DFT results

[ωB97M-V/SMD//B3LYP-D4] HF2⁻-mediated Si–O bond breaking with NH4⁺ participation in the SiO2 model compound Si(OSiH3)(OH)2-OSiH3 in water, 3 further explicit waters, etchant at 1 mol/L, its parts already together, associative path (remark: this method missed its lab check): gas-phase electronic component of the free-energy barrier at 25 °C = -36.6 kJ/mol, continuum solvation contribution to ΔG‡ at 25 °C = 13.9 kJ/mol, zero-point component ΔE_ZPE of the Gibbs activation energy at 25 °C = 15.6 kJ/mol, ΔH_therm contribution to ΔG‡(25 °C) = -4.8 kJ/mol, entropic component of the activation free energy (−TΔS, 25 °C) = 66.7 kJ/mol
[a collision-limit estimate on ωB97M(2)//PBE0-D3(BJ)] gas-phase reaction Sb(iBu)3 → Sb(iBu)2 + iBu (remark: not checked against measurements): log10 of the upper-bound first-order rate constant (s⁻¹) in the high-pressure limit at 200 °C = -6.4, log10 of the upper-bound first-order rate constant (s⁻¹) in the high-pressure limit at 300 °C = -1.6, log10 of the upper-bound first-order rate constant (s⁻¹) in the high-pressure limit at 400 °C = 1.8
[HSE06] 4H-SiC, silicon divacancy, on the hexagonal site of Si and the quasi-cubic site of Si, net spin 6 μB at charge -2 and 5 μB at charge -3, in a metastable form at charge -2 and -3 (remark: the same atoms are lower as another defect; the pair isn't bound at some charges): mass-weighted atomic displacement between the relaxed -2 and -3 charge states = 0.72 amu^½ Å, maximum displacement of any atom between the q = -2 and q = -3 geometries = 0.05 Å
[optB88-vdW//rev-vdW-DF2] RuCp2 adsorbed on Ru(10-15) (remark: the same calculation in rev-vdW-DF2 missed its lab check on binding energies; some starts fell apart, so it may be short-lived): ΔG_ads (harmonic approximation, 200 °C, 10 Pa) = -2.20 eV, ΔG_ads (harmonic approximation, 300 °C, 10 Pa) = -1.94 eV, ΔG_ads (harmonic approximation, 400 °C, 10 Pa) = -1.69 eV
[r²SCAN] Si vacancy near the pseudomorphic Si0.75Ge0.25/Si(001) interface, 3.4 Å into the Si from interface 1, at a site bonded to 4 Si (remark: one site in one model; shallow levels aren't counted; a nearby site is lower; a lower state of another sort isn't counted): preferred charge state in the p-type limit (Fermi level at the Si0.75Ge0.25 VBM) = 0.00 e, most stable defect charge when the Fermi energy is at the bottom of the Si0.75Ge0.25 conduction band = -2 e
[r²SCAN] amorphous indium gallium zinc oxide with an atomic ratio of In:Ga:Zn = 2:1:3, In atom (bonded to 5 O; 3.65 Å from the defect) at an O vacancy holding two H (charge 0; as two H on metals; the missing O was bonded to 1 In, 1 Ga and 2 Zn; nearest metals Ga at 1.9 Å, Zn at 2.1 Å, Zn at 2.1 Å, In at 2.4 Å and Zn at 3.3 Å) (remark: such values missed their lab check, which had only other elements; a learned potential made the glass; the sign means little, as η is near 1): indium-115 quadrupolar coupling C_Q = 153 MHz, quadrupolar asymmetry = 0.91
[B3LYP-D4/C-PCM] Sn–O cleavage reaction Sn(OH)3–OSi(OH)3 + HF + H3O⁺ in water (tin silicate cluster model), 3 further explicit waters, etchant at 1 mol/L, its parts already together, a path on which the metal first binds the new group (remark: this method missed its lab check; the metal has fewer neighbors than in many solids, so may react far more easily than its film; the metal may hold too few waters; ωB97M-V's barriers on metals are below measured ones; forms with a further bridge, which can be much lower, were left out): Gibbs free energy rise ΔG (25 °C, between the two barrier-defining points of ωB97M-V) = 60.9 kJ/mol
[LAK on r2SCAN geometries] low-density non-crystalline InGaZnO4 (mass density 5.53 g/cm³), H atom (of a hydroxyl; nearest O at 0.976 and 2.21 Å; its O has Ga at 1.88 Å (which has 4 O), Zn at 2.09 Å (4 O), Zn at 2.12 Å (5 O)) at interstitial H (charge +1; as a hydroxyl; nearest metals Ga at 2.3 Å, Zn at 2.6 Å, Zn at 2.7 Å, Ga at 2.9 Å and In at 3.1 Å) (remark: such values missed their lab check, which had only other elements; a learned potential made the glass): NQCC C_Q for ²H = 0.266 MHz, quadrupolar asymmetry = 0.06
[r2SCAN-D4//ωB97X-D3(BJ)] the gas-phase dissociative ionization e⁻ + Co(O)H2 → Co(O)H⁺ (rearranged) + H + 2 e⁻ (remark: not checked against measurements; the double hybrid and the other functionals disagree; a species has a lower, rearranged form; the neutral has a lower form): thermochemical threshold at 0 K = 8.92 eV
[rev-vdW-DF2] Ir(C2H5)(CO)3* dissociation into Ir(CO)3* and C2H5* on the Al/Ir-terminated IrAl(110) surface: d(Ir–C) at the transition state for the bond being cleaved = 2.52 Å, magnitude of the TS imaginary frequency with the slab atoms held fixed = 129 cm⁻¹, Q_ads^TS (Bader, net) = -1.08 e, ΔZPE‡ (forward) = -0.10 eV
[r²SCAN] rutile GeO2, Al interstitial defect: minimum Al–O interatomic distance in charge state +3 = 1.75 Å
[r²SCAN] Si (Fd-3m), ordered alloy with C substituting for 1 of 32 Si atoms, neutral Si31C cell of symmetry I-43m, in shear on (111) along [11-2], other stresses relaxed: strain along the plane normal under 1.4% shear = 0.0 %, strain along the plane normal under 3.5% shear = 0.0 %, strain along the plane normal under 7% shear = 0.1 %, strain along the plane normal under 10.5% shear = 0.1 %, strain along the plane normal under 14% shear = 0.1 %, strain along the plane normal under 17.5% shear = 0.1 %
[binary-encounter-Bethe (BEB) theory on Hartree-Fock orbitals with an ωB97M-V threshold] gaseous Mo(PF3), name: (trifluorophosphine)molybdenum (remark: not checked against measurements; Hartree-Fock's electronic state may differ from DFT's; a ground state's spin is unsure): total EI cross section (8 eV) = 0.216 Å², total EI cross section (10 eV) = 0.776 Å², total EI cross section (12 eV) = 1.61 Å², total EI cross section (15 eV) = 2.80 Å², total EI cross section (20 eV) = 4.57 Å², total EI cross section (30 eV) = 7.59 Å²
[ωB97M-V//ωB97X-D3(BJ)] gaseous Al(NH2)2, name: diamidoaluminium (remark: not checked against measurements): VIE = 7.57 eV, adiabatic ionization energy = 6.47 eV, EA_vert = 0.78 eV, adiabatic electron affinity E_ea = 1.12 eV, E(neutral) − E(anion) at the anion's equilibrium geometry = 1.38 eV
[ωB97M-V/SMD//B3LYP-D4] first transition state in the aqueous cleavage of the Si-N bond of Si(OH)3-N(SiH3)2 (a cluster model of silicon nitride) by OH⁻ with N(CH3)4⁺, 3 further explicit waters, etchant at 1 mol/L, its parts already together, associative path; at this point: Si-O forms: Wiberg bond index of the Si–N bond to the leaving group = 0.66, central Si atomic charge (IAO) = 1.82 e, intrinsic atomic orbital (IAO) charge of the departing nitrogen = -1.33 e, Wiberg bond index of the forming Si–O bond = 0.21
[PBE0-D3(BJ)] gas-phase reaction LaCp3(AsH3) → LaCp3 + AsH3: r(La-As), leaving ligand, reactant geometry = 3.178 Å, total Wiberg-Mayer bond order to the dissociating ligand = 0.38, compliance-based force constant of the bond that breaks = 34 N/m, QTAIM charge of the leaving ligand in the reactant = 0.05 e, vertical electronic dissociation energy (unrelaxed fragments) = 53 kJ/mol
[r²SCAN] amorphous-phase Ga2O3, O vacancy (charge +1; the missing O was bonded to 4 Ga; nearest metals Ga at 1.7 Å, Ga at 2.1 Å, Ga at 2.2 Å, Ga at 2.3 Å and Ga at 3.3 Å) (remark: not checked against measurements; a learned potential made the glass; this form is never the stable one in HSE06): standard deviation of the complete electron paramagnetic resonance line shape from hyperfine coupling to indium, gallium and hydrogen nuclei = 106.3 mT, residual In, Ga and H hyperfine-induced ESR width without the dominant nucleus (SD of the full spectrum about its centre) = 8.1 mT, PR_spin (fraction of cell, ≈180 atoms) = 0.030
[PBEsol] Ta (Im-3m), substitutional Ti on the Ta site at the 1/2⟨111⟩ edge dislocation, Burgers vector 1/2⟨111⟩, line along ⟨112⟩, glide plane (110), one defect per 8.0 Å of line (remark: the same calculation in r2SCAN missed its lab check): segregation energy to the dislocation, sign chosen so that positive means attraction = 0.35 eV
[r2SCAN+rVV10] initially bare Al(111), after adsorbing 3.6 I per nm², reaction 1/2 I2(g) → I(surface), 0.83 nm² cell (remark: this method missed its lab check): mean energy of reaction for building up this coverage from zero = -1.47 eV, mean ΔE_rxn from 1.2 nm⁻² up to this coverage = -1.48 eV
[scalar-relativistic ωB97M-V] germanium–selenium neutral-atom pair in isolation, lowest electronic state found, head-on collision, by centre-of-mass energy (remark: not checked against measurements): r_min(E = 1000 eV) = 0.595 Å, r_min(E = 3000 eV) = 0.4143 Å
[HSE06] ZnO, defect pair of a substitutional Mg impurity at the Zn site and the Zn vacancy, charge +1, spin 3/2, about Cs symmetry, nucleus: Zn with 4 O at 1.94 to 2.01 Å, 2.01 Å from the atom with the most spin, mean of 2 alike (remark: the isotropic part lacks core polarization): ⁶⁷Zn HFC tensor eigenvalue of least magnitude = -4.86 MHz, ⁶⁷Zn principal hyperfine coupling constant (intermediate in magnitude) = -7.10 MHz, ⁶⁷Zn HFC tensor eigenvalue of greatest magnitude = -7.22 MHz
[r2SCAN+rVV10//rev-vdW-DF2] elementary step cyclo[CH(O)CH2CH2CHCHCH2CH2CH]* + O* -> cyclo[C(O)CH2CH2CHCHCH2CH2CH]* + OH* on the Cu(111) surface (remark: the same calculation in rev-vdW-DF2 missed its lab check): activation energy relative to the separately adsorbed reactants = 1.04 eV
[ωB97M-V//ωB97X-D3(BJ)] gas-phase dissociative ionization e⁻ + AsH2Ph → AsHPh⁺ + H + 2 e⁻ (remark: not checked against measurements): thermochemical threshold at 0 K = 10.54 eV
[r2SCAN+rVV10] wurtzite GaN with In on 50% of the cation sites, stress-free, one quasi-random Ga24In24N48 cell, single domain (remark: this method missed its lab check): piezoelectric charge coefficient (d33) = 5.5 pm/V, piezoelectric charge coefficient (d31) = -2.7 pm/V, piezoelectric charge coefficient (d15) = -5.6 pm/V, piezoelectric strain coefficient d33,f of a laterally clamped film, along c = 3.66 pm/V